Computed values

ZnSiO$_3$ [R-3]; r2SCAN meta-GGA; formation energy from the elements: -2.4 eV atom⁻¹ [lab value: ZnSiO3 (phase not stated): formation enthalpy = -294.6 kcal/mol (298 K)]
Na2WTcO6 [P21/c]; HSE06 hybrid DFT; formation energy from the elements: -2.0 eV atom⁻¹
TaFe3C [P4/mmm]; r2SCAN meta-GGA; formation energy from the elements: -0.2 eV atom⁻¹
ZrTaN3 [Cmcm]; r2SCAN meta-GGA; formation energy from the elements: -1.5 eV atom⁻¹
Ba$_2$CrMn$_2$P$_2$O$_2$ [I-4m2]; r2SCAN meta-GGA; formation energy from the elements: -1.6 eV atom⁻¹
LaNiInRuO$_6$ [P-1]; r2SCAN+U; formation energy from the elements: -2.1 eV atom⁻¹
barium zinc selenide Ba$_2$Zn$_3$Se$_5$ [I-4m2]; r2SCAN meta-GGA; formation energy from the elements: -1.4 eV atom⁻¹
Ca4HfSi4O14·5H2O [P1]; r2SCANh; formation energy from the elements: -2.4 eV atom⁻¹
Dy-Mo-Fe compound DyMo$_4$Fe$_8$ [I4/mmm]; r2SCAN meta-GGA; formation energy from the elements: 0.1 eV atom⁻¹
W-Mn compound W$_6$Mn$_{23}$ [R-3m]; r2SCAN meta-GGA; formation energy from the elements: 0.2 eV atom⁻¹
Y3Si5ON9 [Pbcm]; r2SCANh; formation energy from the elements: -1.8 eV atom⁻¹
tantalum telluride Ta$_2$Te$_5$ [Pmm2]; r2SCAN+rVV10; formation energy from the elements: -0.4 eV atom⁻¹
niobium silicide NbSi [Pnma], spin-restricted; r2SCAN meta-GGA; formation energy from the elements: -0.6 eV atom⁻¹
CuAgGe [Pnma]; r2SCAN meta-GGA; formation energy from the elements: 0.2 eV atom⁻¹
Au$_2$O$_3$Se$_3$S [P1]; r2SCAN+rVV10; formation energy from the elements: -0.6 eV atom⁻¹
copper nickel selenide CuNi$_4$Se$_5$ [C2/m]; r2SCAN+rVV10; formation energy from the elements: -0.3 eV atom⁻¹
lithium iron aluminum telluride LiFeAlTe$_4$ [Pc]; r2SCAN meta-GGA; formation energy from the elements: -0.3 eV atom⁻¹
TbInSiO$_5$ [C2/c]; r2SCAN meta-GGA; formation energy from the elements: -2.9 eV atom⁻¹
La-Co-Ni compound La$_2$Co$_{15}$Ni$_2$ [R-3m]; r2SCAN meta-GGA; formation energy from the elements: 0.0 eV atom⁻¹
GaP$_3$N$_6$ [Pna2$_1$]; r2SCAN+rVV10; formation energy from the elements: -0.5 eV atom⁻¹
calcium vanadium phosphide Ca$_5$VP$_4$ [C2/m]; r2SCAN meta-GGA; formation energy from the elements: -1.2 eV atom⁻¹
W19MoSi4 [P4/mmm]; r2SCAN meta-GGA; formation energy from the elements: -0.1 eV atom⁻¹
HgGeMoBr$_6$ [P4/nmm]; r2SCAN+rVV10; formation energy from the elements: -0.4 eV atom⁻¹
Ni$_6$SiB [Pmc2$_1$]; r2SCAN meta-GGA; formation energy from the elements: -0.3 eV atom⁻¹